Simulation summary

DFT (r2SCAN) gives the V_Al–F complex in Al3Ni2 (P-3m1) (the lowest of the inequivalent Al sites) (remark: not checked against measurements; includes the vacancy's move to another kind of site) a log₁₀(N_vac/N_host) for a trapped F fraction of 0.5 at T = 100 °C of -11.0, a log₁₀(N_vac/N_host) for a trapped F fraction of 0.5 at T = 400 °C of -6.4 and a log₁₀(N_vac/N_host) for a trapped F fraction of 0.5 at T = 800 °C of -4.3.
r2SCAN+rVV10 on rescaled r2SCAN geometries gives the V_Si–F complex in moly disilicide (MoSi2) (I4/mmm) (remark: not checked against measurements) a log₁₀(N_vac/N_host) for a trapped F fraction of 0.5 at T = 100 °C of -58.4, a log₁₀(N_vac/N_host) for a trapped F fraction of 0.5 at T = 400 °C of -32.5 and a log₁₀(N_vac/N_host) for a trapped F fraction of 0.5 at T = 800 °C of -20.4.
PBEsol on rescaled r2SCAN geometries gives the V_B–F complex in niobium diboride (NbB2) (P6/mmm) (remark: not checked against measurements; the real crystal is probably full of vacancies, unlike this ideal one) a log₁₀(N_vac/N_host) for a trapped F fraction of 0.5 at T = 100 °C of -31.5, a log₁₀(N_vac/N_host) for a trapped F fraction of 0.5 at T = 400 °C of -17.9 and a log₁₀(N_vac/N_host) for a trapped F fraction of 0.5 at T = 800 °C of -11.6.
PBEsol on rescaled r2SCAN geometries predicts that the V_Ta–F complex in ditantalum carbide (Ta2C) (P-3m1) (remark: not checked against measurements) has a log₁₀(N_vac/N_host) for a trapped F fraction of 0.5 at T = 100 °C of -39.3, a log₁₀(N_vac/N_host) for a trapped F fraction of 0.5 at T = 400 °C of -22.1 and a log₁₀(N_vac/N_host) for a trapped F fraction of 0.5 at T = 800 °C of -14.1.
r2SCAN+rVV10 on rescaled r2SCAN geometries gives the V_Al–F complex in AlCTa2 (P63/mmc) (remark: not checked against measurements) a log₁₀(N_vac/N_host) for a trapped F fraction of 0.5 at T = 100 °C of -16.5, a log₁₀(N_vac/N_host) for a trapped F fraction of 0.5 at T = 400 °C of -9.5 and a log₁₀(N_vac/N_host) for a trapped F fraction of 0.5 at T = 800 °C of -6.3.
PBEsol on rescaled r2SCAN geometries gives F trapped at a vacancy in V (Im-3m) (remark: not checked against measurements; run without spin, though r2SCAN would give the crystal moments) a log₁₀(N_vac/N_host) for a trapped F fraction of 0.5 at T = 100 °C of -20.0, a log₁₀(N_vac/N_host) for a trapped F fraction of 0.5 at T = 400 °C of -11.3 and a log₁₀(N_vac/N_host) for a trapped F fraction of 0.5 at T = 800 °C of -7.2.